DFT results

At the r2SCAN level, Ge-doped InSb (F-43m, 9.0×10²⁰ cm⁻³, 6.25% of Sb sites substituted) (dopants: neutral and periodic, lattice: undoped r2SCAN+rVV10, site symmetry: -43m) (remark: not checked against measurements) shows a mean nearest-neighbour distance of germanium of 2.635 Å, a Ge off-centering distance of 0.00 Å and an average distance from the original host atom to its nearest neighbors before substitution of 2.824 Å.